{"compound": "Cs2SnCl6", "space_group": "Fm-3m", "system": "(111) surface, 11.5 Å film", "method": "LDA", "average nearest-neighbor distance [Å]": 2.666, "extent of the slab's atomic coordinates along the surface normal [Å]": 8.590, "shortest interatomic distance [Å]": 2.423}
{"compound": "PtTe2", "space_group": "P-3m1", "system": "(10-10) surface, 10.5 Å film", "method": "PBE", "average nearest-neighbor distance [Å]": 2.675, "extent of the slab's atomic coordinates along the surface normal [Å]": 9.114, "shortest interatomic distance [Å]": 2.674}
{"compound": "LaTh3Zn2", "space_group": "Fmm2", "system": "(110) surface, 4.8 Å film", "method": "r²SCAN", "average nearest-neighbor distance [Å]": 2.932, "extent of the slab's atomic coordinates along the surface normal [Å]": 3.412, "shortest interatomic distance [Å]": 2.721}
{"compound": "Pb5S4Se(100)", "space_group": "No. 71", "system": "6.4 Å film", "method": "PBE", "average nearest-neighbor distance [Å]": 2.916, "extent of the slab's atomic coordinates along the surface normal [Å]": 4.303, "shortest interatomic distance [Å]": 2.878}
{"compound": "CdHg2Te3(010)", "space_group": "No. 44", "system": "20.8 Å film", "method": "PBEsol", "average nearest-neighbor distance [Å]": 2.793, "extent of the slab's atomic coordinates along the surface normal [Å]": 18.84, "shortest interatomic distance [Å]": 2.764}
{"compound": "Ni3CuSn2(11-20)", "space_group": "No. 187", "system": "6.5 Å film", "method": "PBE", "average nearest-neighbor distance [Å]": 2.563, "extent of the slab's atomic coordinates along the surface normal [Å]": 5.398, "shortest interatomic distance [Å]": 2.499}
{"compound": "alpha-Ti(10-10)", "system": "7.6 Å film", "method": "PBE", "average nearest-neighbor distance [Å]": 2.804, "extent of the slab's atomic coordinates along the surface normal [Å]": 5.769, "shortest interatomic distance [Å]": 2.796}
{"compound": "GaAl7", "space_group": "R-3m", "system": "(11-20) surface, 4.1 Å film", "method": "LDA", "average nearest-neighbor distance [Å]": 2.812, "extent of the slab's atomic coordinates along the surface normal [Å]": 2.928, "shortest interatomic distance [Å]": 2.802}
{"compound": "WMo2Si6(001)", "space_group": "No. 71", "system": "4.8 Å film", "method": "PBEsol", "average nearest-neighbor distance [Å]": 2.537, "extent of the slab's atomic coordinates along the surface normal [Å]": 3.033, "shortest interatomic distance [Å]": 2.526}
{"compound": "fluorite-type NiSi2(111)", "system": "12.5 Å film", "method": "PBEsol", "average nearest-neighbor distance [Å]": 2.315, "extent of the slab's atomic coordinates along the surface normal [Å]": 10.68, "shortest interatomic distance [Å]": 2.297}
{"compound": "ScSbSeTe2", "space_group": "R3m", "system": "sheet, 1 layer", "method": "PBE+D3(BJ)", "average nearest-neighbor distance [Å]": 2.883, "thickness between the outermost atoms [Å]": 6.892, "unit cell dimension a [Å]": 4.070}
{"compound": "β-SrSi2(110)", "system": "7.8 Å film", "method": "PBEsol", "average nearest-neighbor distance [Å]": 2.586, "extent of the slab's atomic coordinates along the surface normal [Å]": 6.274, "shortest interatomic distance [Å]": 2.294}
{"compound": "ZrN(10-10)", "space_group": "No. 194", "system": "8.2 Å film", "method": "PBEsol", "average nearest-neighbor distance [Å]": 2.219, "extent of the slab's atomic coordinates along the surface normal [Å]": 6.858, "shortest interatomic distance [Å]": 2.185}
{"compound": "WMoS2Se2", "space_group": "No. 8", "system": "nanosheet, 2 layers", "method": "PBE+D3(BJ)", "average nearest-neighbor distance [Å]": 2.443, "thickness between the outermost atoms [Å]": 9.725, "avg. interlayer spacing [Å]": 6.265}
{"compound": "CoMnAs2(100)", "space_group": "No. 31", "system": "3.4 Å film", "method": "PBE", "average nearest-neighbor distance [Å]": 2.365, "extent of the slab's atomic coordinates along the surface normal [Å]": 2.490, "shortest interatomic distance [Å]": 2.365}
{"compound": "hexagonal Lu2O3(0001)", "system": "17.2 Å film", "method": "PBEsol", "average nearest-neighbor distance [Å]": 2.219, "extent of the slab's atomic coordinates along the surface normal [Å]": 15.61, "shortest interatomic distance [Å]": 2.144}
{"compound": "AuInSn(11-20)", "space_group": "No. 156", "system": "9.4 Å film", "method": "PBE", "average nearest-neighbor distance [Å]": 2.813, "extent of the slab's atomic coordinates along the surface normal [Å]": 7.613, "shortest interatomic distance [Å]": 2.793}
{"compound": "PtNi2", "space_group": "I4/mmm", "system": "(110) surface, 5.6 Å film", "method": "PBEsol", "average nearest-neighbor distance [Å]": 2.436, "extent of the slab's atomic coordinates along the surface normal [Å]": 3.777, "shortest interatomic distance [Å]": 2.369}
{"compound": "MnWO4(001)", "space_group": "No. 13", "system": "5.0 Å film", "method": "PBEsol", "average nearest-neighbor distance [Å]": 1.821, "extent of the slab's atomic coordinates along the surface normal [Å]": 4.274, "shortest interatomic distance [Å]": 1.787}
{"compound": "orthorhombic ZnSb(010)", "system": "7.8 Å film", "method": "PBE", "average nearest-neighbor distance [Å]": 2.659, "extent of the slab's atomic coordinates along the surface normal [Å]": 5.885, "shortest interatomic distance [Å]": 2.605}
{"compound": "β-CoAl(110)", "system": "8.0 Å film", "method": "PBEsol", "average nearest-neighbor distance [Å]": 2.412, "extent of the slab's atomic coordinates along the surface normal [Å]": 6.181, "shortest interatomic distance [Å]": 2.382}
{"compound": "InGaSe2", "space_group": "No. 156", "system": "nanosheet, 2 layers", "method": "PBE+D3(BJ)", "average nearest-neighbor distance [Å]": 2.571, "thickness between the outermost atoms [Å]": 13.27, "avg. interlayer spacing [Å]": 8.152}
{"compound": "CoPd(11-20)", "space_group": "No. 187", "system": "4.0 Å film", "method": "PBEsol", "average nearest-neighbor distance [Å]": 2.385, "extent of the slab's atomic coordinates along the surface normal [Å]": 2.741, "shortest interatomic distance [Å]": 2.151}
{"compound": "beta-MnB(001)", "system": "8.1 Å film", "method": "PBEsol", "average nearest-neighbor distance [Å]": 1.926, "extent of the slab's atomic coordinates along the surface normal [Å]": 6.938, "shortest interatomic distance [Å]": 1.702}
{"compound": "WMoSi4(100)", "space_group": "No. 65", "system": "4.6 Å film", "method": "PBE", "average nearest-neighbor distance [Å]": 2.533, "extent of the slab's atomic coordinates along the surface normal [Å]": 2.486, "shortest interatomic distance [Å]": 2.526}
{"compound": "InGaN2", "space_group": "P3m1", "system": "(11-20) surface, 6.7 Å film", "method": "PBEsol", "average nearest-neighbor distance [Å]": 1.942, "extent of the slab's atomic coordinates along the surface normal [Å]": 5.347, "shortest interatomic distance [Å]": 1.849}
{"compound": "TaWMo(11-20)", "space_group": "No. 156", "system": "4.5 Å film", "method": "PBE", "average nearest-neighbor distance [Å]": 2.593, "extent of the slab's atomic coordinates along the surface normal [Å]": 2.319, "shortest interatomic distance [Å]": 2.558}
{"compound": "Ru", "system": "(0001) film, about 13 Å thick, with Pd for the outermost Ru", "method": "PBEsol", "average nearest-neighbor distance [Å]": 2.623, "thickness between the outermost atoms [Å]": 10.71, "dNN between a substituted site and the rest of the film [Å]": 2.712}
{"compound": "Fe3Ni2(010)", "space_group": "No. 69", "system": "5.6 Å film", "method": "PBEsol", "average nearest-neighbor distance [Å]": 2.395, "extent of the slab's atomic coordinates along the surface normal [Å]": 3.818, "shortest interatomic distance [Å]": 2.360}
{"compound": "RuMo(11-20)", "space_group": "No. 166", "system": "6.9 Å film", "method": "PBE", "average nearest-neighbor distance [Å]": 2.617, "extent of the slab's atomic coordinates along the surface normal [Å]": 5.252, "shortest interatomic distance [Å]": 2.569}
{"compound": "Fe2PtNi(010)", "space_group": "No. 12", "system": "6.7 Å film", "method": "PBE", "average nearest-neighbor distance [Å]": 2.482, "extent of the slab's atomic coordinates along the surface normal [Å]": 5.297, "shortest interatomic distance [Å]": 2.434}
{"compound": "delafossite CuInO2", "space_group": "R-3m", "system": "(10-10) surface, 3.8 Å film", "method": "PBEsol", "average nearest-neighbor distance [Å]": 1.856, "extent of the slab's atomic coordinates along the surface normal [Å]": 2.798, "shortest interatomic distance [Å]": 1.718}